Calculations on the gas-phase oxidative addition Cu(hfac) + HCl → CuH(hfac)Cl (hfac: hexafluoroacetylacetonate) with ωB97X-D3(BJ) (remark: a species has a lower, rearranged form; a species is a high-lying triplet, not what would really form) yield a d(Cl–H) of the broken bond in the product of 2.84 Å, a product Mayer bond order for the broken chlorine–hydrogen bond of 0.05, a length of the new copper–chlorine bond in the reaction product of 2.10 Å, a Cu–Cl Mayer bond order in the product (new bond) of 1.10, a length of the new copper–hydrogen bond in the reaction product of 1.91 Å and a Cu–H Mayer bond order in the product (new bond) of 0.29.